Simulation summary

## conversion of adsorbed CHCHC(C)O and adsorbed oxygen into adsorbed CCHC(C)O and adsorbed OH on Ru(10-15)
harmonic transition-state theory on optB88-vdW//rev-vdW-DF2 results
remark: the same calculation in rev-vdW-DF2 missed its lab check on barriers
log10 of the forward rate constant in s⁻¹ (200 °C, per site at unit coverages): -0.2
log10 of the forward rate constant in s⁻¹ (300 °C, per site at unit coverages): 2.1
log10 of the forward rate constant in s⁻¹ (400 °C, per site at unit coverages): 3.8
log10 of the backward rate constant in s⁻¹ (300 °C, per site at unit coverages): 2.3